Simulation summary

compound  symmetry  theory  bulk modulus B [GPa]  measured
ScB2C2  Pbam  r2SCAN  199  -
AuReTa2  #129  r2SCAN  251  -
filled skutterudite Fe4UP12  -  r2SCAN  171  -
Rh2Ge3Te3  #2  r2SCAN+rVV10  93  -
Cu15O16  #2  r2SCAN+U+rVV10  129  -
InAl2Sb3  Cmc21  r2SCAN+rVV10  53  -
Sn3Pt2Mg  #132  r2SCAN  104  -
Ca2Tb2Se5  P-3m1  r2SCAN+rVV10  38  -
hexagonal WSi2  -  r2SCAN  238  WSi2 (I4/mmm): bulk modulus = 222 GPa
PdNb2Se6  #36  r2SCAN+rVV10  37  -
CuAl3PN5  P21  r2SCAN  214  -
TaSi4N7  #216  r2SCAN  244  -